Calculated properties

r2SCAN+rVV10 gives YIn2AlS6 [C2/c] an aluminum electric field gradient (V_zz) of -2.01 ×10²¹ V/m², a η of the EFG at Al of 0.55, an unsigned quadrupole coupling constant (QCC) of Al of 7.14 MHz and a highest Al NQR frequency of 2.04 MHz.
r2SCAN gives U2N2Se [P-3m1] a net spin moment of 0.00 μB per atom.
r2SCAN gives NbPd2 [I4/mmm] an interband part of Im ε(ω) at a photon energy of 0.5 eV of 11, an interband part of Im ε(ω) at a photon energy of 0.75 eV of 26, an interband part of Im ε(ω) at a photon energy of 1 eV of 18, an interband part of Im ε(ω) at a photon energy of 1.25 eV of 14, an interband part of Im ε(ω) at a photon energy of 1.5 eV of 18 and an interband part of Im ε(ω) at a photon energy of 2 eV of 20.
r2SCAN+rVV10 gives C13H11CuN3O5S [P1] an electron density-of-states effective mass of 17 m0, an effective density of states for electrons at T = 300 K of 1.7e+21 cm^-3, an energy difference from the first conduction band to the next with the same spin of 0.68 eV, an energy separation to the opposite-spin conduction band minimum of 0.01 eV, a m_h* (DOS) of 12 m0 and a N_V (300 K) of 1e+21 cm^-3.
r2SCAN+rVV10 gives TbPuPBr2 [P3m1] a perceptual lightness L* of 49, an a* of -1, a CIE b* of -10 and a CIE 1976 a,b chroma of 10.
r2SCAN predicts that Li4Be3(PO4)3I [P-43n] has a distance between the nearest phosphorus and oxygen atoms of 1.54 Å, a distance between the nearest beryllium and oxygen atoms of 1.62 Å, a distance between the nearest lithium and oxygen atoms of 1.97 Å and a distance between the nearest lithium and iodine atoms of 2.75 Å.
r2SCAN+rVV10 predicts that Ba2ZnSi2S7 [C2/c] has a splitting of the top two valence bands of 0.02 eV.
r2SCAN predicts that Ag3BiSb2S6 [P-1] has an Ag 4d electron count per atom (filled states) of 9.9, a DOS-weighted average of E − E_VBM over occupied Ag 4d states of -3.23 eV, a Bi 6s electron count per atom (filled states) of 2.0, a DOS-weighted average of E − E_VBM over occupied Bi 6s states of -10.43 eV, a Bi 6p electron count per atom (filled states) of 2.2 and a Sb 5s electron count per atom (filled states) of 1.8.
r2SCAN predicts that CaRuGa2 [Pnma] has a Ru 4d electron count per atom (filled states) of 7.7, a Ru 4d-band center vs. E_F (occupied states) of -1.93 eV, a Ga 4s electron count per atom (filled states) of 1.2, a Ga 4s-band center vs. E_F (occupied states) of -6.63 eV, a Ga 4p electron count per atom (filled states) of 2.3 and a Ga 4p-band center vs. E_F (occupied states) of -2.86 eV.
r2SCAN gives Ba3Ag5 [Cmcm] a ΔH_f of -0.28 eV/atom.
r2SCAN shifted to the HSE06 gap predicts that K2SO3 [P-3m1] has an ordinary index n_o at 589 nm (E ⊥ c) of 1.62 and a refractive index n in the crystallographic c direction at λ = 589 nm of 1.56.
r2SCAN gives Mn4Zn9 [I-43m] a ΔH_f of -0.04 eV/atom.
r2SCAN+rVV10 gives HfSiTe [P4/nmm] a ρλ along the worst axis of 153 ×10⁻¹⁶ Ω m².
r2SCAN+rVV10 gives C8H18N4O4 [P2_1/c] an electron density-of-states effective mass of 6.1 m0, an effective density of states for electrons at T = 300 K of 3.8e+20 cm^-3, an energy difference between the first and second conduction bands of 0.01 eV, a hole effective mass m_p* of 9.9 m0, a m_h* (DOS) of 12 m0 and a N_V (300 K) of 1.1e+21 cm^-3.
r2SCAN+rVV10 gives C38H38O4 [P-1] a mean Bader effective charge Q_B of C of 0.02 e, a mean Bader effective charge Q_B of H of 0.10 e and a mean Bader effective charge Q_B of O of -1.18 e.
r2SCAN+U gives RbNa7Co2O6 [C2/m] a T_N of 5.0 K, a mean-field estimate of the ordering temperature of 24 K and an asymptotic Curie temperature of -21 K.
r2SCAN+rVV10 predicts that NaPaPuS4 [Imma] has a S 3p electron count per atom (filled states) of 4.6 and a DOS-weighted average of E − E_VBM over occupied S 3p states of -3.56 eV.
r2SCAN+rVV10 predicts that CuZrTe2 [P2_1/m] has a copper electric field gradient (V_zz) of 1.47 ×10²¹ V/m², a η of the EFG at Cu of 0.50, an unsigned quadrupole coupling constant (QCC) of Cu of 7.83 MHz, a highest Cu NQR frequency of 4.08 MHz, a zirconium electric field gradient (V_zz) of -3.93 ×10²¹ V/m² and a η of the EFG at Zr of 0.66.
r2SCAN+rVV10 gives PaS3 [P21/m] an effective mass of electrons at an angle of 2° to [101] of 2.8 m0 and an electron effective mass along the b axis of 6.0 m0.
r2SCAN gives BaIr2 [P6/mmm] a Drude plasma frequency of 3.81 eV, a Fermi velocity v_F (rms) of 3.72 ×10⁵ m/s, a ρ_0 × λ of 14.7 ×10⁻¹⁶ Ω m², a lowest Drude plasma frequency of 1.01 eV, a maximum Drude plasma frequency of 4.61 eV and a resistivity × MFP along the best axis of 10.1 ×10⁻¹⁶ Ω m².
r2SCAN+rVV10 shifted to the HSE06 gap predicts that TlSbO2 [C2/c] has an index of refraction for b-polarized light (589 nm) of 2.32, a real part of the refractive index at 589 nm with the electric field 12° off the a axis of 2.47 and a refractive index n for 589 nm light polarised at 26° to the c axis of 2.52.
r2SCAN predicts that KTi6S8 [P-3] has an interband part of Im ε(ω) at a photon energy of 0.5 eV of 34, an interband part of Im ε(ω) at a photon energy of 0.75 eV of 32, an interband part of Im ε(ω) at a photon energy of 1 eV of 37, an interband part of Im ε(ω) at a photon energy of 1.25 eV of 19, an interband part of Im ε(ω) at a photon energy of 1.5 eV of 11 and an interband part of Im ε(ω) at a photon energy of 2 eV of 8.8.
r2SCAN predicts that ZrNb3B4 [Pmm2] has an elastic tensor component C44 of 202 GPa, an elastic tensor component C55 of 185 GPa and an elastic tensor component C66 of 235 GPa.
r2SCAN predicts that Hf6InAl [P4/mmm] has an Al 3p electron count per atom (filled states) of 2.4 and an Al 3p-band center vs. E_F (occupied states) of -2.65 eV.
r2SCAN gives Y4Au3Si [Pmm2] an yttrium 4d density of states at the Fermi energy per eV per yttrium atom of 0.73, a gold 5d density of states at the Fermi energy per eV per gold atom of 0.044 and a silicon 3p density of states at the Fermi energy per eV per silicon atom of 0.23.
r2SCAN predicts that Ca3Ac2Sb3O14 [C2/m] has an Ac 6d electron count per atom (filled states) of 1.1, an Ac 6d-band center vs. E_F (occupied states) of -2.15 eV, an Ac 5f electron count per atom (filled states) of 0.5, an Ac 5f-band center vs. E_F (occupied states) of -1.62 eV, a Sb 5s electron count per atom (filled states) of 0.7 and a Sb 5s-band center vs. E_F (occupied states) of -7.61 eV.
r2SCAN shifted to the HSE06 gap gives HfTiIr2Sb2 [Pm] a refractive index at 589 nm normal to the ab plane of 4.32, an index of refraction for b-polarized light (589 nm) of 4.35 and a refractive index along the a axis at 589 nm of 4.35.
r2SCAN+U gives BaAgCoF6 [P1] a calculated rate of change of the minimum vertical gap with the natural logarithm of volume of -0.61 eV, a logarithmic derivative of the magnetic moment with respect to volume of 0.02 and a bulk modulus −V(∂P/∂V) of 40.3 GPa.
r2SCAN gives Sc3PtN [Pnma] an ε′(633 nm) of 2.4 and an imaginary part of the relative permittivity at 633 nm of 8.9.
HSE06 predicts that Ba2LaGeS5 [Cmc2_1] has a calculated VBM–CBM gap of 0.00 eV.
r2SCAN predicts that CuTiTeO6 [C2/c] has an electron density-of-states effective mass of 5.3 m0, an effective density of states for electrons at T = 300 K of 3.1e+20 cm^-3, an energy difference from the first conduction band to the next with the same spin of 0.00 eV, a hole effective mass m_p* of 8.6 m0, a m_h* (DOS) of 12 m0 and a N_V (300 K) of 9.8e+20 cm^-3.
r2SCAN gives Zr4CoCuAs2 [Pm] an elastic tensor component C11 of 274 GPa, an elastic tensor component C12 of 87.5 GPa, an elastic tensor component C13 of 80.2 GPa, an elastic tensor component C22 of 236 GPa, an elastic tensor component C23 of 108 GPa and an elastic tensor component C33 of 209 GPa.